Computed values

SrNi2SnSb (P4/nmm, #129) | DFT-r2SCAN | average Bader volume per Sr atom 18.3 Å^3 | average Bader volume per Ni atom 16.7 Å^3 | average Bader volume per Sn atom 23.7 Å^3 | average Bader volume per Sb atom 26.9 Å^3
K2BaCeF8 (I-4m2, #119) | DFT-r2SCAN | average Bader volume per K atom 18.7 Å^3 | average Bader volume per Ba atom 24.1 Å^3 | average Bader volume per Ce atom 15.1 Å^3 | average Bader volume per F atom 15.7 Å^3